Simulation summary

Cd5Cu (P-3m1) was studied in DFT-r2SCAN, where its density equals 8.749 g/cm³, its mean distance to the nearest neighbour equals 2.910 Å, its lattice constant a equals 3.105 Å, its lattice constant c equals 14.22 Å and its mean distance from the Cd site to its 12 nearest neighbours equals 3.066 Å.

Within PET-OMAD-S (machine-learned potential), ordered MgS0.25Se0.25Te0.5 (P3m1) is found to have a volume of 29 Å³/atom.

Ir3Au (R-3m) (+1% biaxial strain in the (0001) plane) was studied in r²SCAN+SOC, where its calculated band gap equals 0.0 eV.

Within DFT-PBEsol, ordered Cs0.5RbNa1.5P (R-3m) (fixed CsRb2Na3As2 cell) (remark: without LO-TO splitting) is found to have a top optical phonon of 283 cm-1.